Relaxed structures from a DFT study of Cd on Zn's site at the threading mixed (a+c) dislocation in ZnO (P63mc)

They can include metastable forms and reference structures, such as a clean host or a free molecule. Learned potentials proposed many of the starting structures, and made any amorphous part.

The defect in the dipole's cell (CdO336Zn335, charge +2), relaxed in r2SCAN:
672
Lattice="19.4025 -19.5811 2.2742 19.1206 19.5811 -3.3933 0 0 10.4225" pbc="T T T"
O 21.899 9.3 -1.959
O 17.097 12.114 -2.013
O 23.556 12.13 -1.987
O 15.593 15.006 -1.956
O 20.347 12.109 -1.929
Zn 28.361 7.497 -1.753
O 18.892 14.921 -1.824
O 22.135 14.931 -1.816
Zn 13.816 10.294 -1.662
Zn 26.728 10.254 -1.608
O 17.651 17.725 -1.609
O 20.87 17.718 -1.606
Zn 15.414 7.36 -1.514
Zn 15.459 13.079 -1.464
Zn 25.157 7.486 -1.419
Zn 17.021 10.216 -1.428
Zn 23.514 10.262 -1.385
Zn 25.181 13.062 -1.4
Zn 26.885 4.743 -1.341
Zn 18.694 7.421 -1.31
Zn 21.952 7.457 -1.276
Zn 20.278 10.231 -1.329
Zn 18.713 13.019 -1.302
Zn 21.958 13.043 -1.282
Zn 17.25 15.823 -1.181
Zn 20.515 4.666 -1.099
Zn 23.737 4.68 -1.132
Zn 20.513 15.826 -1.127
Zn 35.813 0.892 -0.974
Zn 28.867 2.093 -1.02
Zn 32.761 1.057 -0.936
Zn 25.751 1.915 -0.887
Zn 19.268 18.619 -0.893
Zn 19.357 1.904 -0.817
Zn 22.556 1.9 -0.821
O 32.968 4.777 -0.755
Zn 30.635 -0.454 -0.67
Zn 21.325 -0.892 -0.48
Zn 24.522 -0.889 -0.501
Zn 27.687 -0.838 -0.493
O 8.459 1.942 -0.512
O 11.658 1.885 -0.527
Zn 34.624 3.776 -0.458
O 7.226 4.71 -0.288
Zn 26.579 -3.669 -0.155
Zn 13.015 0.56 -0.211
O 31.691 -4.39 -0.118
O 10.555 4.628 -0.125
O 9.032 7.484 -0.085
Zn 29.875 -3.527 0.043
Zn 3.66 0.916 0.029
Zn 6.853 0.934 0.015
Zn 10.032 0.88 0.004
O 29.84 4.765 0.011
Cd 31.539 3.358 0.08
O 10.695 10.329 0.057
Zn 28.386 -6.419 0.158
Zn 17.032 -3.746 0.15
Zn 5.591 3.739 0.244
O 12.308 7.393 0.168
O 28.282 7.524 0.21
Zn 8.838 3.721 0.307
O 13.868 10.315 0.334
O 13.958 4.409 0.356
Zn 7.367 6.548 0.432
O 26.666 10.295 0.361
Zn 31.618 -6.319 0.472
Zn 12.13 3.582 0.518
O 15.474 7.367 0.485
O 15.505 13.12 0.525
O 12.344 -4.728 0.644
O 26.847 4.705 0.622
Zn 10.598 6.477 0.602
Zn 29.962 6.588 0.616
O 25.125 7.486 0.55
O 17.057 10.236 0.56
O 23.486 10.286 0.589
O 25.126 13.117 0.574
Zn 15.579 -6.582 0.682
O 33.816 -1.717 0.688
O 18.722 7.407 0.676
O 21.954 7.446 0.701
O 20.283 10.246 0.651
O 18.722 13.059 0.681
O 21.935 13.085 0.695
O 10.74 -7.488 0.803
O 17.251 4.551 0.779
O 23.746 4.644 0.842
Zn 12.233 9.288 0.794
Zn 28.337 9.376 0.817
O 17.266 15.888 0.808
Zn 33.327 -3.646 0.888
O 20.535 4.622 0.887
Zn 13.828 6.334 0.937
O 20.495 15.885 0.856
Zn 14.052 -3.932 1.05
O 35.78 0.987 1.01
O 32.605 1.326 1.02
O 28.964 1.968 0.959
Zn 13.798 12.206 0.963
O 25.793 1.852 1.096
Zn 26.782 6.6 1.09
Zn 15.399 9.272 1.07
Zn 25.123 9.354 1.134
O 19.235 18.687 1.087
O 7.591 -7.464 1.192
Zn 12.423 -6.596 1.223
O 9.299 -4.686 1.22
O 16.167 1.719 1.185
O 19.379 1.83 1.169
O 22.588 1.845 1.162
Zn 28.503 3.856 1.176
Zn 18.656 9.3 1.249
Zn 17.067 12.107 1.205
Zn 15.564 14.954 1.249
O 30.608 -0.525 1.28
Zn 17.077 6.476 1.255
Zn 23.583 6.54 1.331
Zn 21.908 9.327 1.276
Zn 20.333 12.105 1.301
Zn 23.562 12.133 1.251
Zn 10.816 -9.344 1.399
Zn 35.492 -0.934 1.415
Zn 15.584 3.63 1.36
Zn 20.347 6.526 1.378
Zn 18.872 14.889 1.399
Zn 22.117 14.909 1.416
O 6.201 -4.632 1.477
O 11.329 -1.953 1.525
O 21.347 -0.962 1.504
O 24.554 -0.955 1.48
O 27.716 -0.914 1.478
Zn 25.365 3.74 1.496
O 34.501 3.869 1.503
O 14.924 -1.375 1.56
O 18.125 -1.021 1.563
Zn 32.491 -0.666 1.641
Zn 18.9 3.728 1.559
Zn 22.159 3.736 1.589
Zn 17.637 17.664 1.619
Zn 20.846 17.679 1.623
Zn 9.25 -6.575 1.71
O 8.166 -1.824 1.665
O 12.968 0.585 1.744
Zn 10.95 -3.841 1.774
O 23.357 -3.749 1.791
O 26.624 -3.738 1.837
O 4.963 -1.832 1.755
Zn 27.453 1.017 1.818
Zn 34.266 1.955 1.83
O 20.135 -3.76 1.866
Zn 17.825 0.906 1.93
Zn 20.996 0.946 1.905
Zn 24.21 0.952 1.875
Zn 30.665 1.473 1.911
O 20.153 -14.886 2.029
O 23.365 -14.878 1.955
O 21.905 -6.545 2.035
O 25.15 -6.53 2.011
O 3.68 0.96 2.011
O 6.882 0.983 1.995
O 10.05 0.952 1.977
O 21.902 -12.111 2.109
O 25.151 -12.091 2.081
O 23.571 -9.322 2.099
O 26.836 -9.291 2.142
O 28.424 -6.462 2.147
O 16.965 -3.882 2.111
Zn 7.821 -3.713 2.096
O 29.957 -3.626 2.051
Zn 14.855 0.636 2.11
O 17.011 -14.829 2.221
O 20.339 -9.342 2.206
O 18.689 -6.595 2.226
Zn 4.624 -3.72 2.233
Zn 22.964 -1.852 2.22
Zn 26.164 -1.839 2.226
Zn 29.39 -1.715 2.218
O 5.613 3.782 2.229
Zn 19.872 -18.7 2.344
O 18.688 -12.092 2.276
Zn 19.768 -1.86 2.278
Zn 13.053 -1.456 2.346
O 31.316 3.593 2.277
O 8.879 3.78 2.299
Zn 16.589 -1.972 2.377
Zn 9.826 -0.971 2.352
Zn 6.582 -0.918 2.433
O 7.388 6.582 2.416
Zn 21.776 -15.874 2.544
O 17.104 -9.337 2.478
O 31.677 -6.314 2.476
Zn 21.769 -4.646 2.53
Zn 24.99 -4.627 2.505
Zn 3.357 -0.936 2.478
O 12.209 3.672 2.523
Zn 32.934 4.614 2.477
O 15.462 -12.087 2.609
O 15.484 -6.547 2.647
Zn 28.287 -4.541 2.628
O 10.638 6.508 2.591
O 29.844 6.51 2.586
Zn 18.601 -15.897 2.664
Zn 23.537 -13.05 2.675
Zn 25.205 -10.228 2.732
Zn 23.54 -7.44 2.677
Zn 26.784 -7.398 2.718
Zn 18.631 -4.698 2.708
Zn 11.735 1.745 2.692
Zn 2.081 1.858 2.734
Zn 5.284 1.888 2.706
Zn 8.493 1.879 2.719
Zn 20.321 -13.07 2.768
Zn 21.981 -10.263 2.77
Zn 28.442 -10.219 2.835
Zn 20.349 -7.473 2.793
O 12.274 9.288 2.79
O 28.259 9.317 2.784
O 13.91 -9.307 2.897
Zn 30.032 -7.348 2.919
O 13.844 -3.67 2.9
O 33.401 -3.563 2.894
Zn 7.239 4.683 2.936
O 13.88 6.327 2.941
Zn 17.138 -13.035 3.005
Zn 18.775 -10.256 2.957
O 13.852 12.2 2.964
O 12.299 -12.052 3.088
Zn 17.16 -7.477 3.085
Zn 31.588 -4.398 3.065
O 28.339 3.679 3.147
Zn 10.538 4.589 3.086
O 26.695 6.514 3.059
Zn 9.008 7.48 3.133
O 15.44 9.251 3.067
O 25.082 9.314 3.104
O 12.329 -6.506 3.19
Zn 15.506 -4.662 3.2
O 17.111 6.433 3.245
O 18.675 9.28 3.234
O 17.099 12.111 3.197
O 23.556 12.129 3.224
Zn 15.58 -10.261 3.3
Zn 30.045 4.672 3.252
O 23.54 6.48 3.306
O 21.899 9.3 3.252
Zn 10.654 10.332 3.271
O 20.347 12.108 3.282
O 15.597 14.999 3.252
Zn 13.958 -13.043 3.445
O 10.728 -9.279 3.365
O 35.455 -0.861 3.393
O 15.648 3.546 3.367
O 20.343 6.478 3.358
Zn 12.244 7.383 3.376
Zn 28.361 7.478 3.438
O 18.892 14.92 3.387
O 22.136 14.931 3.395
O 25.287 3.648 3.47
O 18.908 3.656 3.549
Zn 13.848 4.411 3.536
Zn 13.816 10.292 3.549
Zn 14.003 -7.472 3.552
O 32.413 -0.601 3.596
O 22.125 3.66 3.571
Zn 26.732 10.248 3.602
O 17.651 17.724 3.606
O 20.872 17.716 3.606
O 9.165 -6.498 3.677
O 10.81 -3.704 3.737
Zn 15.413 7.359 3.697
Zn 15.461 13.075 3.745
Zn 12.403 -10.224 3.756
O 27.368 0.905 3.809
O 34.227 2.072 3.798
Zn 25.157 7.484 3.794
Zn 17.022 10.215 3.783
Zn 23.515 10.261 3.826
Zn 25.183 13.059 3.811
Zn 12.516 -4.679 3.895
Zn 33.821 -1.861 3.91
O 17.782 0.832 3.908
O 20.952 0.866 3.885
O 24.147 0.865 3.857
O 30.61 1.341 3.859
Zn 26.882 4.74 3.86
Zn 18.694 7.421 3.901
Zn 21.951 7.457 3.935
Zn 20.278 10.23 3.882
Zn 18.713 13.019 3.909
Zn 21.959 13.042 3.929
Zn 10.839 -7.452 4.05
Zn 17.213 4.608 3.988
Zn 17.248 15.822 4.028
O 7.737 -3.633 4.069
O 14.773 0.58 4.069
Zn 20.514 4.666 4.113
Zn 23.734 4.681 4.079
Zn 20.514 15.825 4.083
O 4.575 -3.656 4.211
O 22.921 -1.921 4.199
O 26.128 -1.915 4.205
O 29.321 -1.867 4.208
Zn 35.759 0.899 4.242
Zn 28.876 2.104 4.24
O 19.871 -18.641 4.326
O 19.718 -1.934 4.256
O 12.965 -1.321 4.309
O 9.738 -0.881 4.339
Zn 32.556 1.278 4.312
Zn 25.75 1.914 4.324
Zn 19.27 18.619 4.317
Zn 7.632 -7.457 4.436
O 16.589 -2.1 4.353
O 6.516 -0.845 4.415
Zn 16.153 1.858 4.396
Zn 19.356 1.904 4.394
Zn 22.556 1.9 4.39
O 21.775 -15.829 4.524
Zn 9.33 -4.717 4.467
O 21.712 -4.689 4.505
O 24.962 -4.665 4.488
O 3.311 -0.871 4.459
O 32.879 4.775 4.479
O 18.561 -15.833 4.64
O 28.292 -4.589 4.628
Zn 30.651 -0.528 4.55
O 20.301 -13.036 4.743
O 23.539 -13.017 4.654
O 21.958 -10.246 4.744
O 25.207 -10.212 4.713
O 23.517 -7.448 4.655
O 26.794 -7.406 4.706
O 18.536 -4.756 4.676
Zn 6.193 -4.655 4.716
Zn 21.325 -0.892 4.731
Zn 24.523 -0.891 4.711
Zn 27.694 -0.842 4.711
O 2.033 1.913 4.711
O 5.243 1.941 4.686
O 8.458 1.942 4.699
O 11.657 1.885 4.684
Zn 34.568 3.783 4.717
O 28.47 -10.206 4.825
O 20.29 -7.484 4.762
Zn 11.253 -2.072 4.766
Zn 14.897 -1.296 4.793
Zn 18.109 -0.911 4.785
O 18.725 -10.247 4.925
O 30.083 -7.352 4.921
Zn 8.127 -1.873 4.895
O 7.224 4.709 4.923
O 17.091 -13.001 4.972
Zn 23.334 -3.688 5.017
Zn 4.931 -1.868 4.985
Zn 13.015 0.56 5.001
Zn 18.298 -17.734 5.094
O 17.069 -7.511 5.052
O 31.689 -4.398 5.095
Zn 20.137 -3.683 5.098
Zn 26.579 -3.671 5.056
O 10.554 4.628 5.087
O 9.031 7.483 5.126
Zn 23.395 -14.908 5.188
Zn 25.134 -6.484 5.241
O 15.347 -4.773 5.153
Zn 3.653 0.918 5.24
Zn 6.85 0.935 5.226
Zn 10.031 0.881 5.215
O 29.841 4.782 5.224
Zn 20.194 -14.926 5.269
Zn 21.935 -12.117 5.346
Zn 25.157 -12.092 5.311
O 15.5 -10.274 5.266
Zn 23.58 -9.297 5.333
Zn 21.912 -6.495 5.27
Zn 29.867 -3.55 5.266
O 10.695 10.327 5.269
O 13.868 -13.056 5.412
Zn 20.376 -9.321 5.447
Zn 26.819 -9.272 5.368
Zn 28.383 -6.429 5.371
Zn 17.031 -3.748 5.361
O 12.307 7.392 5.38
O 28.248 7.541 5.404
Zn 17.05 -14.891 5.474
Zn 18.75 -12.114 5.519
O 13.892 -7.518 5.517
Zn 18.73 -6.543 5.469
Zn 5.587 3.739 5.454
Zn 8.837 3.721 5.518
O 13.868 10.312 5.546
Zn 31.561 4.037 5.61
O 13.957 4.408 5.567
Zn 7.366 6.547 5.644
O 26.658 10.302 5.57
O 12.309 -10.267 5.722
Zn 17.174 -9.352 5.719
Zn 31.618 -6.327 5.683
Zn 12.129 3.582 5.729
O 15.473 7.366 5.696
O 15.507 13.109 5.735
Zn 15.554 -12.145 5.84
O 26.846 4.712 5.827
Zn 10.598 6.476 5.814
Zn 29.927 6.645 5.807
O 25.117 7.488 5.763
O 17.057 10.232 5.771
O 23.483 10.288 5.8
O 25.123 13.12 5.785
Zn 15.579 -6.588 5.894
O 12.342 -4.733 5.855
O 33.827 -1.735 5.91
O 18.721 7.406 5.887
O 21.951 7.446 5.912
O 20.281 10.246 5.862
O 18.722 13.058 5.892
O 21.934 13.086 5.906
O 10.74 -7.494 6.015
O 17.251 4.551 5.99
Zn 12.232 9.287 6.006
Zn 28.328 9.388 6.028
O 17.265 15.884 6.018
Zn 14 -9.364 6.14
Zn 33.329 -3.658 6.092
O 20.535 4.621 6.098
O 23.745 4.644 6.054
Zn 13.827 6.334 6.149
O 20.494 15.884 6.067
O 35.785 0.987 6.224
O 28.977 1.985 6.214
Zn 13.797 12.202 6.174
Zn 12.403 -12.117 6.329
Zn 14.05 -3.94 6.259
O 32.602 1.327 6.286
O 25.797 1.854 6.309
Zn 26.772 6.605 6.308
Zn 15.399 9.27 6.282
Zn 25.119 9.356 6.345
O 19.232 18.685 6.298
O 7.593 -7.469 6.403
Zn 12.422 -6.6 6.434
O 9.299 -4.689 6.431
O 16.167 1.719 6.397
O 19.379 1.83 6.38
O 22.59 1.845 6.374
Zn 28.486 3.857 6.388
Zn 17.07 12.101 6.418
O 30.598 -0.506 6.501
Zn 17.076 6.476 6.466
Zn 23.577 6.54 6.543
Zn 18.656 9.298 6.461
Zn 21.906 9.327 6.487
Zn 20.334 12.105 6.512
Zn 23.562 12.134 6.463
Zn 15.572 14.936 6.463
Zn 10.816 -9.35 6.611
Zn 35.494 -0.931 6.629
Zn 15.584 3.63 6.571
Zn 20.345 6.525 6.59
Zn 18.873 14.887 6.61
Zn 22.117 14.909 6.627
O 6.202 -4.634 6.688
O 11.33 -1.955 6.736
O 21.348 -0.962 6.715
O 24.555 -0.954 6.692
O 27.716 -0.922 6.682
Zn 25.366 3.741 6.705
O 34.525 3.889 6.682
O 14.926 -1.372 6.771
O 18.126 -1.02 6.774
Zn 32.488 -0.656 6.801
Zn 18.9 3.727 6.77
Zn 22.159 3.735 6.8
Zn 17.635 17.659 6.828
Zn 20.845 17.677 6.834
Zn 9.25 -6.578 6.92
O 8.167 -1.825 6.876
Zn 10.95 -3.843 6.985
O 23.357 -3.749 7.002
O 26.622 -3.74 7.048
O 4.964 -1.833 6.966
O 12.967 0.585 6.955
Zn 27.459 1.004 7.011
Zn 34.272 1.979 7.01
O 18.236 -17.67 7.068
O 20.136 -3.759 7.077
Zn 17.825 0.907 7.141
Zn 20.997 0.946 7.116
Zn 24.213 0.953 7.085
Zn 30.744 1.58 7.068
O 20.138 -14.888 7.241
O 23.359 -14.879 7.167
O 21.905 -6.545 7.246
O 25.15 -6.531 7.222
O 3.683 0.959 7.222
O 6.883 0.982 7.206
O 10.051 0.951 7.188
O 21.9 -12.113 7.32
O 25.149 -12.092 7.292
O 23.571 -9.322 7.31
O 16.965 -3.881 7.322
Zn 7.822 -3.714 7.307
O 29.956 -3.625 7.272
Zn 14.854 0.636 7.322
O 16.979 -14.827 7.439
O 20.34 -9.342 7.417
O 26.835 -9.292 7.354
O 18.691 -6.592 7.437
O 28.423 -6.463 7.36
Zn 4.625 -3.721 7.444
Zn 22.964 -1.852 7.43
Zn 26.165 -1.84 7.436
Zn 29.4 -1.706 7.428
O 5.615 3.782 7.44
O 18.689 -12.092 7.487
Zn 19.769 -1.859 7.489
O 31.355 3.714 7.458
O 8.88 3.78 7.51
Zn 19.852 -18.694 7.554
Zn 16.59 -1.971 7.587
Zn 13.055 -1.459 7.557
Zn 9.827 -0.972 7.563
Zn 6.583 -0.919 7.644
O 7.389 6.583 7.628
O 17.109 -9.331 7.687
O 31.676 -6.32 7.687
Zn 21.768 -4.646 7.741
Zn 24.988 -4.628 7.715
Zn 3.358 -0.936 7.689
O 12.209 3.672 7.734
Zn 33.07 4.673 7.746
Zn 21.766 -15.873 7.753
O 15.478 -12.074 7.808
Zn 28.283 -4.541 7.839
O 10.639 6.508 7.802
O 29.844 6.562 7.773
Zn 18.577 -15.895 7.869
Zn 23.536 -13.051 7.886
Zn 25.204 -10.228 7.943
Zn 23.54 -7.441 7.889
Zn 26.783 -7.399 7.93
O 15.485 -6.545 7.858
Zn 18.631 -4.696 7.919
Zn 11.735 1.745 7.903
Zn 2.084 1.858 7.943
Zn 5.285 1.888 7.916
Zn 8.494 1.879 7.93
Zn 20.32 -13.073 7.979
Zn 21.981 -10.264 7.981
Zn 28.442 -10.221 8.047
Zn 20.349 -7.472 8.004
O 12.274 9.29 8.002
O 28.257 9.327 7.995
O 13.911 -9.306 8.106
Zn 30.031 -7.351 8.132
O 13.843 -3.669 8.108
O 33.408 -3.594 8.098
Zn 7.241 4.684 8.147
Zn 17.143 -13.035 8.22
Zn 18.776 -10.256 8.166
O 13.88 6.327 8.153
O 13.852 12.203 8.176
O 12.292 -12.04 8.294
Zn 17.162 -7.473 8.296
Zn 31.587 -4.405 8.275
Zn 10.538 4.59 8.297
O 26.705 6.52 8.277
Zn 9.009 7.481 8.345
O 15.44 9.252 8.278
O 25.082 9.316 8.316
O 12.329 -6.505 8.401
Zn 15.506 -4.659 8.411
O 28.355 3.702 8.354
O 18.674 9.281 8.446
Zn 15.587 -10.249 8.511
Zn 30.018 4.759 8.479
O 17.111 6.433 8.456
O 23.542 6.48 8.518
Zn 10.655 10.336 8.483
Zn 13.978 -12.987 8.629
O 10.724 -9.276 8.577
O 35.442 -0.865 8.611
O 15.648 3.546 8.578
O 20.343 6.478 8.57
Zn 12.244 7.384 8.588
O 25.295 3.651 8.679
Zn 13.848 4.411 8.748
Zn 14.003 -7.469 8.762
O 32.376 -0.688 8.776
O 18.908 3.657 8.76
O 22.128 3.661 8.782
O 9.163 -6.496 8.888
O 10.811 -3.704 8.948
Zn 12.403 -10.212 8.971
O 27.369 0.902 9.005
O 34.289 2.076 8.991
Zn 12.517 -4.678 9.107
Zn 33.824 -1.911 9.106
O 17.782 0.833 9.119
O 20.953 0.867 9.096
O 24.149 0.867 9.068
O 30.718 1.471 9.088
Zn 17.213 4.608 9.199
Zn 10.838 -7.449 9.261
O 7.737 -3.632 9.28
O 14.773 0.581 9.281
O 4.574 -3.655 9.422
O 22.921 -1.92 9.41
O 26.128 -1.913 9.416
O 29.33 -1.826 9.419
O 19.876 -18.643 9.535
O 19.718 -1.933 9.467
O 12.965 -1.321 9.52
Zn 7.63 -7.452 9.648
O 16.589 -2.099 9.564
O 9.738 -0.881 9.55
O 6.516 -0.845 9.627
Zn 16.154 1.859 9.607
O 21.781 -15.829 9.733
Zn 9.33 -4.716 9.678
O 21.712 -4.688 9.716
O 24.963 -4.663 9.7
O 3.31 -0.872 9.67
O 18.575 -15.832 9.845
O 28.298 -4.575 9.839
O 23.54 -13.016 9.865
O 25.209 -10.21 9.925
O 23.518 -7.447 9.866
O 26.798 -7.401 9.918
O 18.536 -4.755 9.887
Zn 6.193 -4.653 9.927
O 2.043 1.913 9.921
O 5.247 1.941 9.896
O 20.302 -13.034 9.954
O 21.959 -10.245 9.955
O 28.471 -10.204 10.036
O 20.291 -7.483 9.973
Zn 11.253 -2.072 9.977
Zn 14.898 -1.295 10.004
Zn 18.11 -0.911 9.997
O 18.726 -10.244 10.135
O 30.084 -7.348 10.133
Zn 8.127 -1.873 10.106
O 17.091 -12.992 10.186
Zn 23.334 -3.687 10.229
Zn 4.931 -1.868 10.196
Zn 18.305 -17.732 10.297
O 17.07 -7.506 10.264
Zn 20.137 -3.682 10.309
Zn 23.398 -14.907 10.399
O 15.346 -4.768 10.364
Zn 20.203 -14.925 10.479
Zn 25.158 -12.09 10.522
O 15.505 -10.263 10.477
Zn 23.581 -9.296 10.545
Zn 21.913 -6.494 10.481
Zn 25.135 -6.483 10.452
O 13.876 -13.02 10.591
Zn 21.936 -12.115 10.558
Zn 26.82 -9.268 10.579
Zn 17.075 -14.885 10.678
Zn 18.755 -12.109 10.732
Zn 20.378 -9.319 10.658
O 13.893 -7.511 10.726
Zn 18.732 -6.541 10.681
O 12.313 -10.255 10.934
Zn 17.18 -9.346 10.933
Zn 15.563 -12.128 11.066
Zn 14.005 -9.355 11.354
Zn 12.421 -12.103 11.548
O 18.267 -17.667 12.274
